Calculated properties

compound  symmetry  system  method  remark  result
CH2/Si(100)-p(2×2), clean surface with buckled dimers  -  coverage 0.85 per nm², intact  ωB97M-V//r2SCAN+rVV10  the same calculation in r2SCAN+rVV10 missed its lab check  adsorption energy (negative if bound) -5.06 eV
SnO2:Zr (P42/mnm, 6.25% of the Sn sublattice, [Zr] = 1.7×10²¹ cm⁻³)  -  periodic array of neutral dopants, at the undoped r2SCAN lattice, no spin-orbit coupling  HSE06 on r2SCAN geometries  not checked against measurements  shift of the valence band edge on doping (aligned at the host's cores) 0.005 eV; spectral weight kept by the valence band edge 100 %; share of the valence band edge on Zr 0.0 %; shift of the conduction band edge on doping (aligned at the host's cores) 0.282 eV; spectral weight kept by the conduction band edge 91 %; share of the conduction band edge on Zr 0.8 %
gas-phase DEA reaction GeFBr + e⁻ → GeF⁻ + Br  -  -  B2GP-PLYP-D3(BJ)//ωB97X-D3(BJ)  not checked against measurements  thermochemical threshold energy at 0 K 2.68 eV
isolated Cr⁰–Pd⁰ atom pair  -  lowest electronic state found, classical scattering by the repulsive part of the potential, by centre-of-mass energy  scalar-relativistic MP2  not checked against measurements; less sure, as one determinant describes the pair poorly  momentum-transfer cross section (at 100 eV) 3.79 Å²; momentum-transfer cross section (at 300 eV) 2.43 Å²; momentum-transfer cross section (at 1000 eV) 1.37 Å²; momentum-transfer cross section (at 3000 eV) 0.725 Å²
α-cristobalite SiO2(101) with 4.9 single silanols per nm²  -  band of the bend of OH bonded to Si (mixed with the motion of the slab's own bonds; Si-O stretch of OH bonded to Si; the higher in wavenumber of 2 such; 3 modes per cell) at the reacting site before the step O-H* + HfBr4 → O-HfBr3* + HBr, 1.6 nm² cell  rev-vdW-DF2  such values missed their lab check in r2SCAN+rVV10  harmonic wavenumber (intensity-weighted mean) 976 cm-1
HfSiO4  I41/amd  Ti on Hf's site next to interstitial H, charge +1, C1 symmetry, atom: the defect's H, with 1 O as neighbours  r2SCAN meta-GGA  -  on-site force constant (stiffest axis, with all other atoms held) 39.7 eV/Å²; on-site force constant (middle axis, with all other atoms held) 4.64 eV/Å²; on-site force constant (softest axis, with all other atoms held) 1.94 eV/Å²; harmonic zero-point energy with H less that with D 90 meV
gas-phase reaction e + NbF5(NH3) → NH3⁺ + NbF5 + 2e  -  -  r2SCAN-D4//ωB97X-D3(BJ)  not checked against measurements  thermochemical threshold energy at 0 K 11.09 eV
zincite (ZnO)  -  Na–Si defect pair (Na(Zn)–Si(Zn)), charge +1  r2SCAN meta-GGA  such values missed their lab check, which had only other elements  initial-state Zn 2p binding-energy shift from the perfect crystal (one atom 2.8 Å from the defect's centre) 0.69 eV; initial-state Zn 2p binding-energy shift from the perfect crystal (one atom 3.6 Å from the defect's centre, the lower in value of 2 sorts there) 0.12 eV; initial-state Zn 2p binding-energy shift from the perfect crystal (one atom 3.6 Å from the defect's centre, the higher in value of 2 sorts there) 0.77 eV; initial-state Zn 2p binding-energy shift from the perfect crystal (one atom 4.3 Å from the defect's centre, the lower in value of 2 sorts there) 0.07 eV; initial-state Zn 2p binding-energy shift from the perfect crystal (mean over 4 atoms 4.3 Å from the defect's centre, the higher in value of 2 sorts there) 0.78 eV